hybrid DFT (HSE06) gives Be$_{2}$Zn$_{3}$Se$_{5}$ in R3m a theoretical E$_{gap}$ of 2.96 eV.
HISS gives MgY$_{2}$HfO$_{6}$ in P2$_{1}$/c a theoretical E$_{gap}$ of 7.39 eV.
hybrid DFT (HSE06) gives the (001) face of Mn$_{3}$Si$_{4}$ in I4/mmm (9.2 Å thick film) a theoretical E$_{gap}$ of 0.00 eV.
r2SCAN+D3(BJ)-ATM predicts that the (010) face of Ga$_{5}$AlP$_{4}$As$_{2}$ in Cm (17.5 Å thick film) has a theoretical E$_{gap}$ of 1.31 eV.
r2SCAN+SOC gives the (100) face of orthorhombic VIr (5.8 Å thick film) a theoretical E$_{gap}$ of 0.00 eV.
hybrid DFT (HSE06) predicts that the (110) face of AgP$_{3}$O$_{8}$ in C2/m (12.3 Å thick film) has a theoretical E$_{gap}$ of 4.36 eV.
hybrid DFT (HSE06) predicts that the (110) surface of Cs5HF4 in I4/m (20.1 Å film) has a theoretical E$_{gap}$ of 3.12 eV.
hybrid DFT (HSE06) gives the (110) face of LaY$_{2}$Cu in P4/mmm (9.9 Å thick film) a theoretical E$_{gap}$ of 0.00 eV.
evGW0@r2SCAN predicts that GeTiO4 in Pmmm has a theoretical E$_{gap}$ of 3.66 eV.
DFT (r2SCAN) gives the (100) surface of YMn2PN in Cmcm (7.1 Å film) a theoretical E$_{gap}$ of 0.00 eV.
hybrid DFT (HSE06) gives the (010) face of AgCuSnTe$_{3}$ in P2$_{1}$/m (4.3 Å thick film) a theoretical E$_{gap}$ of 0.42 eV.
GW (G0W0@PBE) predicts that RbK2Br3 in P1 has a theoretical E$_{gap}$ of 6.56 eV.
HSEsol predicts that the (010) face of CuGe$_{2}$P$_{3}$ in Cc (11.3 Å thick film) has a theoretical E$_{gap}$ of 0.32 eV. In experiments on bulk CuGe2P3 (phase not stated), the band gap is 0.9 eV (298 K).
hybrid DFT (HSE06) predicts that BiGaO$_{3}$ in Cm has a theoretical E$_{gap}$ of 3.44 eV.
hybrid DFT (HSE06) gives the (10$\bar{1}$0) face of Rh$_{2}$Pt$_{7}$ in P$\bar{3}$1m (16.5 Å thick film) a theoretical E$_{gap}$ of 0.00 eV.
evGW0@r2SCAN gives Mo$_{3}$WSe$_{6}$S$_{2}$ in Cm a theoretical E$_{gap}$ of 1.29 eV.